Simulation summary

PET-MAD-S 1.6 (machine-learned potential) predicts that Nb2BiGe2Sb (P4mm, tetragonal) (+1.6% biaxial strain in the (100) plane, other dimensions held) has an E(ε) − E(0) of 7.767 meV per atom and a mean in-plane normal stress in the tension-positive convention of 3.739 GPa.
r2SCAN gives the scandium aluminum nitride Sc3Al2N5 (C2/m, monoclinic) (+3% biaxial strain in the (100) plane) (remark: doubtful: two programs disagree under PBEsol) an E(ε) − E(0) of 25.96 meV per atom.
SevenNet-l3i5+D3(BJ) (machine-learned potential) predicts that NaLi7O4 (Cm) (+1% biaxial strain in the (010) plane) has an E(ε) − E(0) of 0.788 meV per atom and a mean in-plane normal stress in the tension-positive convention of 1.434 GPa.
PET-MAD-S 1.6+D3(BJ) (machine-learned potential) predicts that MoW3S2Se6 (Pm, monoclinic) (+3% uniaxial strain along [010], other dimensions held) has an E(ε) − E(0) of 11.17 meV per atom and a uniaxial stress (+ tensile, − compressive) of 5.683 GPa.
PBE gives the rubidium carbide RbC8 (P6/mmm, hexagonal) (+2% biaxial strain in the (0001) plane, other dimensions held) (remark: doubtful) an E(ε) − E(0) of 20.91 meV per atom.
SevenNet-l3i5+D3(BJ) (machine-learned potential) predicts that the indium aluminum oxide InAlO3 (R3m, rhombohedral) (-0.8% uniaxial strain along [0001]) has an E(ε) − E(0) of 0.530 meV per atom and a uniaxial stress (+ tensile, − compressive) of -1.910 GPa.
PBE predicts that the magnesium zinc oxide MgZn3O4 (P3m1, trigonal) (+1% biaxial strain in the (0001) plane) has an E(ε) − E(0) of 1.623 meV per atom and a mean in-plane normal stress in the tension-positive convention of 2.000 GPa.
MACE-MPA-0 (machine-learned potential) gives the hafnium ruthenium iridium oxide HfRu2IrO8 (Pmmm, orthorhombic) (+3% biaxial strain in the (100) plane) an E(ε) − E(0) of 17.58 meV per atom and a mean in-plane normal stress in the tension-positive convention of 7.785 GPa.
rev-vdW-DF2 predicts that h-BN (P63/mmc) (+3% biaxial strain in the (0001) plane) has an E(ε) − E(0) of 49.85 meV per atom and a mean in-plane normal stress in the tension-positive convention of 27.66 GPa.
SevenNet-0 (machine-learned potential) gives Ta4NbC5 (R-3m) (-2% uniaxial strain along [0001]) an E(ε) − E(0) of 3.510 meV per atom and a uniaxial stress (+ tensile, − compressive) of -4.915 GPa.
PBE gives B2NP (R3m, rhombohedral) (-1.5% biaxial strain in the (0001) plane) an E(ε) − E(0) of 6.719 meV per atom and a mean in-plane normal stress in the tension-positive convention of -8.104 GPa.
MACE-MPA-0 (machine-learned potential) gives TiTaNbC3 (I4mm) (-1% uniaxial strain along [110]) an E(ε) − E(0) of 2.180 meV per atom and a uniaxial stress (+ tensile, − compressive) of -6.480 GPa.
MACE-MPA-0 (machine-learned potential) gives intermetallic NdLaCo10 (Pmmm, orthorhombic) (-0.5% biaxial strain in the (100) plane) an E(ε) − E(0) of 0.368 meV per atom and a mean in-plane normal stress in the tension-positive convention of -0.826 GPa.
PBE predicts that AlGaAsSb (R3m, rhombohedral) (+1% uniaxial strain along [0001]) has an E(ε) − E(0) of 0.825 meV per atom and a uniaxial stress (+ tensile, − compressive) of 1.024 GPa.
PET-MAD-S 1.6 (machine-learned potential) predicts that the zinc oxide ZnO (+2% uniaxial strain along [11-20], other dimensions held) has an E(ε) − E(0) of 2.879 meV per atom and a uniaxial stress (+ tensile, − compressive) of 3.979 GPa.
PBEsol predicts that PtSn4-type Sn4Ir (+1.5% biaxial strain in the (001) plane, other dimensions held) (remark: doubtful) has an E(ε) − E(0) of 5.801 meV per atom.
rev-vdW-DF2 predicts that α-MoTe2 (+2% biaxial strain in the (0001) plane) has an E(ε) − E(0) of 8.881 meV per atom and a mean in-plane normal stress in the tension-positive convention of 2.807 GPa.
PBE predicts that In6PAs4Sb (Pm, monoclinic) (+1% biaxial strain in the (001) plane) has an E(ε) − E(0) of 1.861 meV per atom and a mean in-plane normal stress in the tension-positive convention of 0.979 GPa.
r2SCAN gives HgCd4Se2Te3 (Imm2, orthorhombic) (-0.5% biaxial strain in the (100) plane) an E(ε) − E(0) of 0.361 meV per atom and a mean in-plane normal stress in the tension-positive convention of -0.341 GPa.
MACE-MPA-0+D3(BJ) (machine-learned potential) gives ScKSTe (R3m, rhombohedral) (+1.5% uniaxial strain along [11-20], other dimensions held) an E(ε) − E(0) of 1.425 meV per atom and a uniaxial stress (+ tensile, − compressive) of 1.127 GPa.
r2SCAN+D3(BJ) gives AgCuIn4 (I422) (+3% uniaxial strain along [001], other dimensions held) (remark: doubtful) an E(ε) − E(0) of 4.810 meV per atom.
PBEsol predicts that the sodium copper selenide NaCuSe (P4/nmm, tetragonal) (+1% uniaxial strain along [110]) has an E(ε) − E(0) of 0.206 meV per atom and a uniaxial stress (+ tensile, − compressive) of 0.420 GPa.
PET-OMAD-S (machine-learned potential) gives the calcium lead tin antimonide Ca2Pb3SnSb2 (P-4m2, tetragonal) (+1.5% shear strain between [110] and [001]) an E(ε) − E(0) of 0.398 meV per atom and a stress in shear of 0.312 GPa.
rigid-ion Morse (force field) predicts that GeSiO4 (Cmmm) (+2% biaxial strain in the (001) plane, other dimensions held) has an E(ε) − E(0) of 12.65 meV per atom and a mean in-plane normal stress in the tension-positive convention of 10.64 GPa.
WC predicts that SiSn (Pmma, orthorhombic) (-3% uniaxial strain along [010]) has an E(ε) − E(0) of 7.750 meV per atom and a uniaxial stress (+ tensile, − compressive) of -3.041 GPa.
CHGNet 0.3.0 (machine-learned potential) gives the scandium tantalum lead germanide ScTaPb2Ge2 (C2, monoclinic) (+4.5% biaxial strain in the (100) plane) an E(ε) − E(0) of 24.15 meV per atom and a mean in-plane normal stress in the tension-positive convention of 3.489 GPa.
PET-MAD-S 1.6 (machine-learned potential) predicts that the tantalum niobium carbide Ta3Nb2C5 (R-3m, rhombohedral) (-1% biaxial strain in the (0001) plane) has an E(ε) − E(0) of 2.485 meV per atom and a mean in-plane normal stress in the tension-positive convention of -3.565 GPa.
EAM (force field) predicts that intermetallic CoNi2Cu2 (R-3m, rhombohedral) (-0.5% biaxial strain in the (10-10) plane) has an E(ε) − E(0) of 0.482 meV per atom and a mean in-plane normal stress in the tension-positive convention of -1.363 GPa.
SevenNet-l3i5 (machine-learned potential) gives Sn2Ge5Se7 (C2/m, monoclinic) (-2% uniaxial strain along [001]) an E(ε) − E(0) of 1.405 meV per atom and a uniaxial stress (+ tensile, − compressive) of -0.906 GPa.
rigid-ion Morse (force field) predicts that the tin oxide SnO2 (C2, monoclinic) (-2% biaxial strain in the (001) plane) has an E(ε) − E(0) of 3.114 meV per atom and a mean in-plane normal stress in the tension-positive convention of -0.779 GPa.
SevenNet-0 (machine-learned potential) gives the tantalum ruthenium silicide TaRuSi (Ima2, orthorhombic) (-1% biaxial strain in the (001) plane) an E(ε) − E(0) of 1.957 meV per atom and a mean in-plane normal stress in the tension-positive convention of -2.112 GPa.
SevenNet-l3i5 (machine-learned potential) predicts that InGaAlN3 (P3m1) (+3.6% uniaxial strain along [11-20], other dimensions held) has an E(ε) − E(0) of 12.93 meV per atom and a uniaxial stress (+ tensile, − compressive) of 8.834 GPa.